Calculated properties

Within RPBE, interstitial O at the coincidence interface of tetragonal WSi2(110) with Si-terminated 3C-SiC(111) (one solute atom per 0.71 nm², matched at 4:9 surface cells, rotated by 0.2°, SiC strained by -1.7% and -2.5%) (remark: not checked against measurements; an idealized interface, with no sites tried inside the SiC) is found to have an E_seg at the most stable site, relative to a bulk WSi2 interstitial site (negative = bound) of -4.17 eV. Within r2SCAN meta-GGA, the N interstitial in the (211) twin boundary of WSi2 with the C11b structure (ground-state interstitial site, Γ = 1/0.85 atoms/nm²) (remark: not checked against measurements) is found to have a segregation energy relative to an interstitial site in bulk WSi2 (negative = favourable) of -2.32 eV. F interstitial at the coincidence-site-lattice interface between tetragonal WSi2(110) and Ti-terminated TiN(111) (A = 0.71 nm² per solute, coincidence lattice of 4:9 surface meshes, azimuthal rotation 0.2°, TiN strained by 1.2% and 0.4%) was studied in r2SCAN meta-GGA (remark: not checked against measurements; an idealized interface, with no sites tried inside the TiN), where its E_seg at the most stable site, relative to a bulk WSi2 interstitial site (negative = bound) equals -4.61 eV.